PBEsol predicts that Ge5Se6 (C2/m) has a unit-cell edge length a of 6.608 Å, a unit-cell parameter b of 11.52 Å and a cell parameter along the c axis of 6.685 Å.
r2SCAN predicts that Zr10Mo10B2C13 (P1) (middle pair) (remark: doubtful: the cells may differ in a second way, such as a distortion that only some of them made, so their differences needn't come from the stated change) has a pairwise interaction energy ΔE_int (positive = repulsive) of 0.304 eV.
PBEsol predicts that the (101) surface of Lu2MoO6 (I-42m) (7.7 Å film) has an ionization energy of 6.5 eV.
MS0 predicts that a (1 0 0) slab of Cd2BeSeTe2 (I-4m2) (10.6 Å slab) has an ionization energy of 5.2 eV.
rVV10 predicts that Si_Ge in GeS2 (P42/nmc) (sublattice concentration 1/8) has a computed largest gap near EF of 0.787 eV and a computed ε(lowest unoccupied) − ε(highest occupied) of 0.787 eV. Experimentally, undoped GeS2 (amorphous) has an optical gap of 3.2 eV (298 K, approximate).
WC predicts that AlRu4Ta2Ti (R-3m) has a mean density of states in a window of roughly ±0.2 eV centred on EF of 0.465 states/eV per atom.
vdW-DF3-opt1 predicts that Ga_Mg in MgRb3H5 (I4/mcm) (sublattice concentration 1/4) has a ΔE_sub of 1.7 eV.
HISS predicts that a (10-10) slab of InCsBr3 (R-3) (9.4 Å slab) has a computed Eg (direct) of 2.199 eV.
PBEsol gives a (1 0 0) slab of VCuK2Se4 (Fddd) (5.5 Å slab) a surface formation energy of 0.8 J/m2.
r²SCAN+SOC gives a (1 1 0) slab of Ti2HfC2N (I4mm) (6.6 Å slab) a mean density of states in a window of roughly ±0.2 eV centred on EF of 0.263 states/eV per atom.
PBEsol gives Nb3Ta (Fmmm) a mean density of states in a window of roughly ±0.4 eV centred on EF of 1.379 states/eV per atom.
r2SCAN gives a (1 1 0) slab of HfTiCN (P4/mmm) (6.6 Å slab) a mean density of states in a window of roughly ±0.2 eV centred on EF of 0.288 states/eV per atom.
HSE06 gives Ta2W3Mo3 (Pmm2) a mean density of states in a window of roughly ±0.4 eV centred on EF of 0.368 states/eV per atom.
WC predicts that a (1 1 0) slab of Mn2WSi (Fm-3m) (4.1 Å slab) (remark: doubtful: it includes the strain energy of another functional's geometry) has a surface formation energy of 2.9 J/m2.
r²SCAN+D3(BJ)-ATM predicts that Ta_Hf in Ti3HfSi2C6 (P3m1) (sublattice concentration 1/4) has a total spin moment ms of the cell of 1 Bohr magnetons and a maximum atom-resolved spin moment of 0.055 Bohr magnetons.
r²SCAN+rVV10 predicts that a neutral Mo vacancy (site 2 of 2) in Mo3VSe8 (P-6m2) (36-atom cell) (remark: doubtful) has a total spin moment ms of the cell of 5.29 Bohr magnetons.
HSE06 gives a (11-20) slab of LiSbO3 (R-3c) (7.8 Å slab) an E_vac − E_CBM of 5.7 eV.
HSE12s predicts that a (1 0 0) slab of Al3GaBAs5 (Imm2) (3.9 Å slab) has a computed Eg (direct) of 2.052 eV.
r2SCAN gives Al2In2PAs3 (P3m1) an E_form of -0.5 eV atom⁻¹.
HISS+SOC gives a (0 1 0) slab of CrTa5 (Cmmm) (13.6 Å slab) a mean density of states in a window of roughly ±0.2 eV centred on EF of 0.896 states/eV per atom.
HSEsol+SOC predicts that a (1 0 0) slab of Bi2HgSn2 (P4/mbm) (4.3 Å slab) has a mean density of states in a window of roughly ±0.2 eV centred on EF of 0.141 states/eV per atom.
MS-PBEl gives In substituting for Sn (7-fold site) in Pt3Sn2 (Cmcm) (1 in 12) a mean density of states in a window of roughly ±0.4 eV centred on EF of 0.396 states/eV per atom.
PBEsol predicts that a (0 0 1) slab of PtRh2 (I4/mmm) (11.5 Å slab) has a work function of 5.3 eV.
SevenNet-l3i5+D3(BJ) (machine-learned potential) gives a (0 0 1) slab of orthorhombic Cu2BaS2 (20.4 Å slab) a surface formation energy of 0.8 J/m2.